Calculated properties

## monoclinic MnGa2O4 in C2/m, (110)-oriented surface, 8.6 Å slab
HSE06 results
remark: not the ground state
ionisation energy: 5.7 eV

## Co4Al5Si in C2/m
r²SCAN-L results
remark: doubtful: it includes the strain energy of another functional's geometry
E_f: -0.4 eV per atom

## rhombohedral Hf3Rh4In in R-3m, neutral Hf on the Rh site (8-fold site), 32-atom supercell, elemental reference states
PET-OMat-S (machine-learned potential) results
formation enthalpy: 2.5 eV

## monoclinic ordered Mg0.75Zn0.25O in Cm, (010)-oriented surface, 4.9 Å slab
HISS results
remark: doubtful: it includes the strain energy of another functional's geometry
γ_surf: 1.4 J/m²

## TaNb3Al12 in P2/m, Ge substituting for Al (site 1 of 6), 1 in 24
MACE-MPA-0 (machine-learned potential) results
substitutional energy: 0.4 eV

## monoclinic MgBe2Te3 in Cc, (010)-oriented surface, 6.3 Å slab
mBEEF results
ionisation energy: 5.7 eV

## hexagonal Ti4AgC3 in P63/mmc, B atom occupying a C lattice site (site 2 of 2), 5.56% B substitution
HSEsol results
density of states N(E) averaged over approximately EF ± 0.4 eV: 0.329 states/eV per atom

## Ti3Ta2Ru4Co in P4mm
HSE06 results
density of states N(E) averaged over approximately EF ± 0.4 eV: 0.652 states/eV per atom

## tetragonal LuBi2O4At in P4/mmm, Pb atom occupying a Bi lattice site, sublattice concentration 1/8
r2SCAN results
substitutional energy: 0.4 eV

## orthorhombic ordered In0.25Al0.75As0.25Sb0.75 in Amm2, neutral Al on the In site, 32-atom supercell, elemental reference states
r2SCAN results
formation enthalpy: -0.1 eV

## rhombohedral Ca2AuO2Cl in R-3m
HSE06 results
calculated energy gap: 4.0 eV

## In3Sn in P4/mmm, Ge substituting for Sn, 1 in 8
r2SCAN results
substitutional energy: 0.4 eV